formula	space group	system	theory	ΔH_sol(La) [eV]	E_sol(La) at the solubility limit [eV]	La impurity relaxation volume Ω_rel [Å^3]
Hf4TaN4	No. 87	dilute La impurity	r2SCAN	1.86	2.10	10.3
Ti2CN	No. 166	dilute La impurity	r2SCAN	3.97	5.15	18.1
Zr4BN3	No. 221	dilute La impurity	r2SCAN	0.99	0.99	11.9